Q: What does DFT-r2SCAN give for a nanosheet of PbBi<sub>2</sub>Se<sub>4</sub> (uniaxial strain of +3% in the sheet plane, transverse to the shortest primitive vector)?
A: The hole mass (harmonic mean over directions) is 0.798 m_e, the energy relative to the unstrained cell is 5.072 meV/atom and the uniaxial stress, positive in tension is 2.523 N/m.

Q: What does revTPSS give for GaVC2 (P63mc)?
A: The hole mass (harmonic mean over directions) is 0.524 m_e.

Task: estimate the DFT-PBE result for K<sub>2</sub>Hg<sub>3</sub>Ge<sub>2</sub>Se<sub>8</sub> (C2).
Answer: hole mass (harmonic mean over directions) 1.052 m_e

Task: estimate the DFT-PBE result for InGa<sub>2</sub>Al<sub>3</sub>Sb<sub>6</sub> (P31m) (remark: doubtful: the gap is so narrow that the bands may be inverted).
Answer: hole mass (harmonic mean over directions) 0.071 m_e

Q: What does DFT-PBEsol give for a nanosheet of SnTe (remark: doubtful)?
A: The hole mass (harmonic mean over directions) is 0.041 m_e.

Task: estimate the TPSS result for Sn<sub>2</sub>HfTiO<sub>6</sub> (Fm-3m).
Answer: hole mass (harmonic mean over directions) 0.365 m_e

Q: What does vdW-DF2 give for Ba<sub>3</sub>ZrTi<sub>2</sub>O<sub>9</sub> (Pmm2) (remark: doubtful)?
A: The hole mass (harmonic mean over directions) is 1.341 m_e.

Task: estimate the DFT-PBE result for NaAg<sub>2</sub>PS<sub>4</sub> (P-42c).
Answer: hole mass (harmonic mean over directions) 1.167 m_e

Task: estimate the DFT-PBE result for ordered Sc<sub>0.8</sub>Ga<sub>0.2</sub>N (C2/m).
Answer: hole mass (harmonic mean over directions) 0.438 m_e

Task: estimate the GFN1-xTB (tight binding) result for 6H-SiC (P6<sub>3</sub>mc) (ε_[11-20] = -0.5%, uniaxial).
Answer: hole mass (harmonic mean over directions) 0.887 m_e, energy relative to the unstrained cell 0.310 meV/atom and uniaxial stress, positive in tension -1.760 GPa
When SiC (6H, P63mc) is measured, the hole mass is 1 m_e (p-type, Hall measurements).

Q: What does LAK give for BiPO<sub>4</sub> (Cmcm)?
A: The hole mass (harmonic mean over directions) is 0.752 m_e.

Task: estimate the DFT-PBE result for ordered Ge<sub>0.375</sub>Si<sub>0.625</sub> (Amm2) ((100) plane strained biaxially by -2%) (remark: doubtful: the gap is so narrow that the bands may be inverted).
Answer: hole mass (harmonic mean over directions) 0.177 m_e